Calculations on Ga6Al2P7As in P3m1 with PBEsol yield an electron band mass of 0.29 m0. Calculations on trigonal Tl2As2TiS6 in P-3 with PW91 yield a calculated VBM–CBM gap of 0.83 eV. With MACE-MPA-0 (machine-learned potential), we obtain for rhombohedral FeNiSi2O6 in R-3 ((0001) biaxial strain, ε = -1%) a volume per atom of 11.0 Å³ per atom. With PBEsol, we obtain for Al5PAs4 in Cm a volume per atom of 22.3 Å³ per atom. With PET-MAD-S 1.6 (machine-learned potential), we obtain for tetragonal NaCuSe in P4/nmm (uniaxial strain ε = -2.4% along [110]) an E_strained − E_unstrained of 1.645 meV/atom and a stress along the uniaxial loading direction (positive for tension) of -1.220 GPa. With PBE, we obtain for InCu7O4 in C2/m (+1% uniaxial strain along [001], other dimensions held) an average nearest-neighbour interatomic distance of 1.915 angstrom, a shortest In–neighbor distance in the first coordination shell of 2.572 angstrom and a largest In–ligand distance in the first coordination shell of 2.572 angstrom. Calculations on a freestanding sheet of WSeTe with PBEsol yield an ionization energy of 4.85 eV. Calculations on TaNbO5 in Pm (+2.4% biaxial strain in the (010) plane) with PBE yield an a-axis length of 3.959 angstrom, a length of lattice vector b of 3.845 angstrom, a lattice parameter c of 7.005 angstrom, a density of 5.730 g/cm³, an average nearest-neighbour interatomic distance of 1.922 angstrom and a shortest Ta–neighbor distance in the first coordination shell of 1.932 angstrom. Calculations on tetragonal Sr2HfNbO6 in P4/mmm (+2.25% [110] uniaxial strain, lateral dimensions fixed) with PBE yield a near-Fermi-level density of states (DOS, window half-width ≈ 0.2 eV) of 0.280 states/eV per atom, an E_strained − E_unstrained of 6.847 meV/atom and a stress along the uniaxial loading direction (positive for tension) of 6.534 GPa. With PBEsol, we obtain for tetragonal NbO2 in I4_1/a ((001) biaxial strain, ε = +1.5%) (remark: doubtful: the gap is so narrow that the bands may be crossed or inverted) a calculated direct band gap of 0.456 eV. Calculations on trigonal MoReS3Se in P3m1 (uniaxial strain ε = -3% along [1-100]) with PBE+D3(BJ) yield an average lateral strain of 0.678 %. With r2SCAN, we obtain for rhombohedral CaCo2SnO6 in R32 (remark: doubtful: it includes the strain energy of another functional's geometry) a formation energy per atom of -1.71 eV/atom. With AM05, we obtain for B20 CoGe in P2_13 a lowest zone-center optical phonon frequency (negative if imaginary) of 146.2 1/cm. Calculations on orthorhombic GeSi11 in Pmm2 (uniaxial strain ε = +2% along [010]) with GFN1-xTB (tight binding) (remark: without LO-TO splitting) yield an ω_max(Γ) of 439 1/cm. With LAK, we obtain for hexagonal CaMg4Ta in P-6m2 a near-Fermi-level density of states (DOS, window half-width ≈ 0.4 eV) of 0.740 states/eV per atom. With PBEsol, we obtain for orthorhombic Ni3Al in Pmmn a density of 7.702 g/cm³, an average nearest-neighbour interatomic distance of 2.458 angstrom, an a-axis length of 4.041 angstrom, a length of lattice vector b of 5.069 angstrom, a lattice parameter c of 4.275 angstrom and an average of the 12 shortest interatomic distances from the Ni site of 2.492 angstrom. In experiments on Ni3Al (Pm-3m), the density is 7.5 g/cm³. With rev-vdW-DF2, we obtain for monoclinic CrMnP2S6 in C2 ((001) biaxial strain, ε = +0.5%) a maximum site-projected spin moment of 3.945 μ_B, an E_strained − E_unstrained of 0.364 meV/atom and an average in-plane stress (tensile positive) of 0.753 GPa. With PBE, we obtain for TiTaMo4 in Amm2 (+1.6% uniaxial strain along [001]) an a-axis length of 4.452 angstrom, a length of lattice vector b of 3.181 angstrom, a lattice parameter c of 13.77 angstrom, a density of 10.44 g/cm³, an average nearest-neighbour interatomic distance of 2.736 angstrom and a shortest Ti–neighbor distance in the first coordination shell of 2.733 angstrom. Calculations on monoclinic MgZn3S4 in Pm (uniaxial strain ε = -1.2% along [010]) with PET-OMat-S (machine-learned potential) yield an E_strained − E_unstrained of 0.779 meV/atom and a stress along the uniaxial loading direction (positive for tension) of -0.998 GPa. With PBE, we obtain for rhombohedral CuAl3 in R-3m ((11-20) biaxial strain, ε = +1.5%) (remark: doubtful) a (11-20) out-of-plane strain of -1.271 %. With PBE, we obtain for pre-perovskite PbTiO3 in I4/m (+0.75% biaxial strain in the (001) plane) a (001) out-of-plane strain of -0.383 %. Calculations on HfTiI8 in P2 with PBE+D3(BJ) yield a formation energy per atom of -1.16 eV/atom. Calculations on tetragonal Ga3PSb2 in I4/mmm with PBE yield a formation energy per atom of 0.08 eV/atom. Calculations on tetragonal Y2Ti2O5S2 in I4/mmm (pressurized to 4 GPa) with PBEsol yield a volume per atom of 14.2 Å³ per atom.